rev-vdW-DF2 predicts that Rh(PF$_3$) on PF$_3$-precovered Rh(111) (3.0 PF$_3$/nm²) (surface cell area 1.01 nm²) has a shortest Rh_ads–Rh_surf distance of 2.53 Å, a Rh-P bond length of the adsorbed species of 2.15 Å and a F-P bond length of the adsorbed species of 1.58 Å.